Computed values

W in Pm-3n, W migration by the vacancy mechanism, self-diffusion by r2SCAN -> Ea for diffusion, equilibrium cv 6.73 eV
adsorbate-free Mo(110), C atom (bonded to 2 H and 2 C; one of 2 alike) of intact adsorbed BuOH, adsorption density 0.89 nm⁻² by PBEsol ΔSCF on r2SCAN+rVV10 geometries (remark: not checked against measurements) -> core-level C 1s binding-energy shift (relative to C bonded to 2 H and 2 C in gaseous BuOH, 1.52 and 1.52 Å from its heavy neighbours, after adding the adsorbate-free surface's work function) -0.63 eV
C-type Y2O3, Zn substitutional on Y, Wyckoff 24d, CN = 6 (O), d_avg = 2.28 Å, μi = μi(elemental phase) by r2SCAN with HSE06 band edges (remark: not checked against measurements) -> ΔHf (EF = E_VBM + Eg/2) 6.92 eV, q minimizing the formation energy E_f(q) at EF = Eg/2 above the VBM -1 e
monoclinic HfO2 in P2_1/c, #14, F–Si complex (F_{O}–Si_{Hf}), q = -1, 4-fold coordinated O site, host O–Hf bond lengths 2.14–2.25 Å by r2SCAN (remark: such values missed their lab check) -> initial-state O 1s core-level shift ΔEB with respect to the perfect crystal for the atom at 3.2 Å from the defect centre -0.84 eV, initial-state O 1s core-level shift ΔEB with respect to the perfect crystal for the atom at 3.4 Å from the defect centre -0.20 eV, initial-state O 1s core-level shift ΔEB with respect to the perfect crystal for the atom at 3.5 Å from the defect centre -0.21 eV, initial-state O 1s core-level shift ΔEB with respect to the perfect crystal for the atom at 3.7 Å from the defect centre -0.21 eV, initial-state O 1s core-level shift ΔEB with respect to the perfect crystal for the atom at 5.2 Å from the defect centre -0.33 eV, initial-state O 1s core-level shift ΔEB with respect to the perfect crystal for the atom at 5.4 Å from the defect centre -0.32 eV
gaseous SnMe3(iPr), name: isopropyltrimethyltin by ωB97X-D3(BJ) -> distance from the Sn centre to the nearest ligand C atom 2.137 Å, longest Sn(center)–C(ligand) distance 2.147 Å, smallest C–Sn–C bond angle 108 degrees, max. bond angle C-Sn-C 110 degrees
ScAl3 in Pm-3m, #221, Ni substitutional on Al by optB86b-vdW on r2SCAN geometries (remark: not checked against measurements) -> defect formation energy of dissolved Ni, chemical potentials fixed by bulk Ni and bulk Al -0.29 eV
the aqueous oxidation of the Si-H bond of Si(SiH3)(OH)2-H (a cluster model of silicon) by H2O2, 3 further explicit waters, etchant at 1 mol/L, multistep oxidation by r2SCAN-D4/SMD//B3LYP-D4 (remark: this method missed its lab check; the change with temperature is unreliable) -> log10(k_Eyring/s⁻¹) per bond at 80 °C with 1 mol/L etchant 2.1
MoF6 adsorbate on the clean (111) surface of iridium, molecular adsorption, coverage 0.98 nm⁻² by r2SCAN+rVV10 (remark: this method missed its lab check; partly dissociated, with a bond stretched by over 18%) -> adsorption energy, defined as E(adsorbate/surface) − E(surface) − E(free adsorbate) -0.99 eV
rutile TiO2, (110) film at -2% biaxial strain, space group Imma by LDA (remark: not checked against measurements) -> strain energy with respect to the stress-free structure 50.5 meV per formula unit, mean in-plane stress (positive for tension) -13.7 GPa
one H sitting in an O vacancy of amorphous In-Ga oxide having In:Ga = 1:5, defect charge -1, H bridging two Ga at 1.57 and 2.03 Å, H to nearest O 2.50 Å by r2SCAN (remark: a learned potential made the glass; this method's wavenumbers just missed their lab check) -> wavenumber of the stiffest harmonic H mode 1830 cm^-1, Bader charge of H -0.47 e
CF3C(O)CC(O)CF2O adsorbed on Cu(111) by optB88-vdW//rev-vdW-DF2 (remark: the same calculation in rev-vdW-DF2 missed its lab check) -> formation energy relative to H2O(g), CH4(g), HF(g) and H2(g) 9.80 eV
ZnGaInO4 in P2/m, #10, Au substitutional on Ga, cation-ordered cell, M = 0 μB at charge 0, M = 1 μB at charge -1 by HSE06 (remark: such values missed their lab check) -> Franck–Condon relaxation energy in charge state 0 after a vertical transition from charge state -1 1.13 eV, electron–phonon coupling strength (Huang–Rhys factor) in charge state 0, from the geometry of charge state -1 49, effective mode energy in charge state 0, one-dimensional 0/-1 configuration coordinate 19 meV, Franck–Condon relaxation energy in charge state -1 after a vertical transition from charge state 0 1.36 eV, electron–phonon coupling strength (Huang–Rhys factor) in charge state -1, from the geometry of charge state 0 68, effective mode energy in charge state -1, one-dimensional 0/-1 configuration coordinate 17 meV
gaseous SnCp⁻, rearranged, anion of: (cyclopentadienyl)tin by ωB97M-V//ωB97X-D3(BJ) -> ground-state 2S + 1 value 3
4H-SiC in P63mc, Co on C's site, on the 2a site with 4 Si neighbours at a mean 1.89 Å by DD-RSH-CAM (remark: this method missed its lab check on levels) -> zero-phonon line (ZPL) for electron capture at q = +2 1.79 eV, reorganization energy for electron capture by the q = +2 defect 0.45 eV, average phonon energy for electron capture in charge state +2 68 meV, lower limit of the Huang-Rhys parameter for electron capture at q = +2 6.6, configuration-coordinate crossing-point barrier for electron capture by the +2 charge state 0.99 eV, photoluminescence peak energy for radiative recombination of a conduction-band electron with the defect in charge state +2 1.34 eV
extra O atom at an interstitial site near the amorphous Al2O3/amorphous InGaZnO4 interface, 0.8 Å into the amorphous InGaZnO4 from interface 1, bonded to 1 O at charge +2, bonded to 1 Al + 1 Ga + 1 Zn at charge -2 by TASK (remark: one site in one model; the glass itself may hold the carrier; the same calculation in HSE06 missed its lab check) -> (+2/+1) charge transition level above the VBM of amorphous InGaZnO4 0.49 eV
an adlayer of atomic Rh on Si-terminated MnP-type RhSi(011) (axes b < a < c), 1.58 nm² cell by RPBE//rev-vdW-DF2 (remark: not checked against measurements) -> average formation energy per adsorbed species at 0.6 per square nanometre, referred to solid rhodium 0.53 eV
bare NiSi(010), in the setting Pnma, whose b is the shortest axis, C atom (bonded to O and S, and to Si of the surface) of intact adsorbed COS, coverage 0.89 per nm² by r2SCAN ΔSCF on r2SCAN+rVV10 geometries (remark: its lab check passed, but had no case like this; the thin slab distorts; the surface is metastable, as it has a lower form) -> C 1s binding energy (referenced to the Fermi level, calibrated to one measured line) 284.86 eV
aqueous-phase silicon–oxygen bond scission by HF with H3O⁺ participation in silicon oxynitride modeled as the Si(NH2)2(OH)-OSiH3 cluster, microsolvated by 3 additional H2O, c(preassociated etchant) = 1 mol/L, associative path by PBE0-D3(BJ)/SMD//B3LYP-D4 (remark: this method missed its lab check) -> G_rel of the reactant complex (RC) at 25 °C, with the infinitely separated reactants set to zero -29.0 kJ/mol, free energy of TS1 with respect to the isolated reactants at 25 °C (Si–F formation with 2 H transfers) -9.0 kJ/mol, Gibbs free energy of the first intermediate (adduct) relative to the separated reactants at 25 °C -64.6 kJ/mol, free energy at 25 °C of the second activated complex (2 hydrogen transfers) relative to the sum of the individual reactant free energies -60.6 kJ/mol, G(INT2, adduct) − G(separated reactants) at 25 °C -103.6 kJ/mol, G_rel of the 3rd TS (Si-O bond-forming step, T = 25 °C, zero at separated reactants) -74.4 kJ/mol
non-crystalline In–Ga–Zn oxide with [In]:[Ga]:[Zn] = 1:1:2, In atom (neighbours O at 2.01, 2.10, 2.21, 2.23 and 2.28 Å; nearest metal Zn at 3.01 Å; 2.24 Å from the defect) at an O vacancy (charge +1; the missing O was bonded to 1 In, 1 Ga and 2 Zn; nearest metals Zn at 1.9 Å, Zn at 1.9 Å, In at 2.2 Å, Ga at 2.9 Å and Ga at 3.6 Å) by r2SCAN (remark: a learned potential made the glass; it may ionize in a larger cell; this form is never the stable one in HSE06) -> atomic s spin population ρs in the PAW sphere 0.006 electrons, p-projected spin density integrated over the atomic PAW sphere 0.010 electrons, d contribution to the atomic spin moment inside the PAW sphere 0.008 electrons
an O vacancy with added N near the interface of amorphous Al2O3 on amorphous InGaZn4O7, 0.2 Å into the amorphous InGaZn4O7 from interface 2 by r2SCAN (remark: one site in one model; the glass itself may hold the carrier; includes a wider rearrangement of the stack; the same calculation in HSE06 missed its lab check) -> (+3/-1) charge transition level above the VBM of amorphous InGaZn4O7 0.67 eV
product complex of the vapor-phase ligand redistribution SiF4 + Al(CH3)2Cl → SiClF3 + Al(CH3)2F, singlet state by r2SCAN-D4//ωB97X-D3(BJ) (remark: not checked against measurements) -> relative enthalpy at 298 K (vs. separated reactants) 1.0 kJ/mol
12.5 cat% Y-doped polar orthorhombic HfO2 (Pca21) with charge-compensating vacancies on 3.12% of the oxygen sites and dopants sequentially filling neighboring cation layers perpendicular to the c axis, no applied stress, Hf28Y4O62 model cell, single-domain crystal, axis convention: 1 the longest axis, 3 parallel to P on the fluorite-referenced branch by r2SCAN (remark: not checked against measurements; a more distorted form of the stress-free polar phase is lower) -> stiffness coefficient C11 357 GPa, stiffness coefficient C22 389 GPa, stiffness coefficient C33 389 GPa, stiffness coefficient C23 131 GPa, stiffness coefficient C13 108 GPa, stiffness coefficient C12 142 GPa
non-crystalline In-Ga oxide of metal composition In:Ga = 1:1, O atom (bonded to 4 In; 3.06 Å from the defect) at an O vacancy (charge 0; the missing O was bonded to 1 In and 2 Ga; nearest metals Ga at 1.6 Å, In at 1.6 Å, Ga at 2.7 Å, Ga at 3.0 Å and In at 3.2 Å) by HSE06 on r2SCAN geometries (remark: such values missed their lab check; a learned potential made the glass) -> C_Q(¹⁷O) 1.63 MHz
clean ruthenium (0001) surface, tetrakis(dimethylamido)hafnium adsorbed on a full inhibitor layer of isopropanol (bound by iPrOH → C3H7O* + ½ H2; 3.8 per nm²), less one molecule per cell,, cell footprint 1.57 nm² by transition-state theory on r2SCAN+rVV10 (remark: not checked against measurements; it binds more strongly between the inhibitors; rates may be too high at low temperature; the inhibitors move aside, over an unknown barrier; with estimated vibrations) -> activation energy of non-dissociative desorption at 250 °C (Arrhenius) 1.27 eV, log10 of the desorption prefactor of the molecularly adsorbed species in s⁻¹ at 250 °C 23.6, log10 of the rate constant for non-dissociative desorption in s⁻¹ at 150 °C 8.5, log10 of the rate constant for non-dissociative desorption in s⁻¹ at 250 °C 11.4
non-crystalline In-Zn oxide of metal composition In:Zn = 1:1, O atom (bonded to 4 In; 2.90 Å from the defect) at interstitial H (charge -1; as H on metal; nearest metals Zn at 1.7 Å, In at 1.9 Å, Zn at 2.5 Å, Zn at 3.2 Å and In at 3.3 Å) by LAK on r2SCAN geometries (remark: such values missed their lab check; a learned potential made the glass; usually not the lowest form at this charge) -> C_Q(¹⁷O) 1.95 MHz
AlRh in Pm-3m, #221, free-standing (110) nanofilm (thickness 4 nm), thickness 19 ML, temperature 300 K, current direction [001] by r2SCAN (remark: not checked against measurements) -> ballistic conductance per width G/W at -0.2 eV relative to the Fermi level 21.9 G₀/nm, ballistic conductance per width G/W at -0.1 eV relative to the Fermi level 23.5 G₀/nm, ballistic conductance per width G/W at +0.1 eV relative to the Fermi level 26.3 G₀/nm, ballistic conductance per width G/W at +0.2 eV relative to the Fermi level 29.6 G₀/nm
ScAl in Pm-3m, F trapped at a vacancy of Sc, F next to 2 Al and 3 Sc by r2SCAN -> minimum F-Al distance 1.99 Å, minimum F-Sc distance 2.34 Å, shortest distance from F to the ideal lattice position of a remaining Al atom 1.69 Å, distance from F to the nearest Sc vacancy 2.4 Å
shorted MFM stack of CoAl(110)/o-ZrO2(001) (Pca21)/CoAl(110), 8 cation planes thick, CsCl-type CoAl strained to fit the film, abrupt single-domain model, polarization counted from cubic fluorite, at the interface that the polarization points away from by r2SCAN+rVV10 (remark: not checked against measurements; the electrode is strained by up to 6.5%) -> Zr(film)–Al(electrode) contacts per unit interface area 15.0 per nm², minimum d(Zr–Al) across the interface (film Zr, electrode Al) 2.93 Å, mean contact distance d(Zr_film–Al_electrode) 3.23 Å, Zr(film)–Co(electrode) contacts per unit interface area 10.0 per nm², minimum d(Zr–Co) across the interface (film Zr, electrode Co) 3.10 Å, mean contact distance d(Zr_film–Co_electrode) 3.22 Å
HfSiO4 in I41/amd, N on O's site next to a vacancy of O, charge 0, spin 1/2, about Cs symmetry, nucleus: O with 1 Si at 1.64 Å and 2 Hf at 2.11 to 2.24 Å, 1.64 Å from the atom with the most spin, mean of 2 alike by HSE06 (remark: this charge is never the stable one) -> ¹⁷O A_iso -25.2 MHz, electron–nuclear dipolar coupling constant T for ¹⁷O (A∥ = A_iso + 2T) -6.88 MHz, ¹⁷O quadrupolar coupling constant CQ -2.86 MHz, nuclear quadrupole coupling asymmetry η 0.86, N↑ − N↓ in the atom's Voronoi cell 0.042 electrons, s contribution to the site's PAW-sphere spin magnetisation 0.003 electrons
Si-CH3-terminated amorphous SiO2 (4.1 groups per nm²), reaction RuO4 → RuO4* (with its Ru=O added across a bond of the surface's Si, which opens), in-plane cell area 1.45 nm², pressure of the gas 10 Pa by transition-state theory on r2SCAN+rVV10 (remark: this method missed its lab check on sticking probabilities; a lower, reacted state exists; may include the release of crowding strain; one patch of a glass that a learned potential made; the product can fall back, so it assumes a further step that takes 1 s; the slab may have a lower form; with estimated vibrations) -> log10 of the net rate per site in s⁻¹ at 150 °C, ignoring competing reactions -18.7, log10 of the net rate per site in s⁻¹ at 250 °C, ignoring competing reactions -17.5, log10 of the net rate per site in s⁻¹ at 350 °C, ignoring competing reactions -16.7, log10 of the net rate per site in s⁻¹ at 450 °C, ignoring competing reactions -16.1
free pair of neutral hydrogen and cadmium atoms, lowest potential curve found, separated-atom asymptote set to zero by scalar-relativistic Hartree-Fock (remark: not checked against measurements) -> pair interaction energy at an interatomic distance of 0.05 Å 9011.9 eV, pair interaction energy at an interatomic distance of 0.07 Å 5629.0 eV, pair interaction energy at an interatomic distance of 0.1 Å 3274.7 eV, pair interaction energy at an interatomic distance of 0.125 Å 2262.5 eV, pair interaction energy at an interatomic distance of 0.15 Å 1644.0 eV, pair interaction energy at an interatomic distance of 0.2 Å 972.4 eV
interstitial O in amorphous In-Ga oxide (In:Ga = 2:1), at a site where it rests at charge 0 as a peroxide ion, with O bonded to Ga at 1.96 Å, Ga at 2.23 Å, and O bonded to Ga at 1.96 Å, In at 2.28 Å by HISS (remark: a learned potential made the glass; not checked against measurements, and a related check on crystals missed; a single hole may be bound too weakly; one site in one model) -> E_CBM - E(0/-) 1.04 eV, E_CBM - E(-/2-) 1.49 eV, E(0/-) - E_VBM 2.33 eV, E(-/2-) - E_VBM 1.88 eV